First-principles data

Ca2RuZn3 (space group R-3m, no. 166), point defect Zr_Ca, 1 in 8 by r2SCAN meta-GGA → cell parameter a 5.355 Å, cell parameter along the c axis 13.19 Å, avg. dopant–NN distance (16 neighbors) 3.133 Å, relative change in mean atomic volume -2.162 %
Y2O2BrI (space group P4mm, no. 99), nanosheet, 2 layers by HSE12 (remark: doubtful) → IP 7.00 eV
Cd3SnS4 (space group P4/mmm), neutral Sn-on-Cd antisite (site 2 of 2), 32-atom cell by r2SCAN+rVV10 → electronic density of states near the Fermi level (within about 0.4 eV) 0.126 states/eV per atom
Ag6Al (space group R-3), neutral Ag vacancy, 28-atom cell by DFT-LDA → electronic density of states near the Fermi level (within about 0.4 eV) 0.287 states/eV per atom